Calculated properties

Task: estimate the rVV10 result for B4N2AsP (P1) (remark: doubtful: it includes the strain energy of another functional's geometry).
Answer: energy of formation -0.20 eV per atom

Task: estimate the WC result for P substituting for O (2-fold site) in K2Pb2Si2O7 (P-3) (1 in 14) (remark: doubtful).
Answer: calculated widest gap near the Fermi level 1.359 eV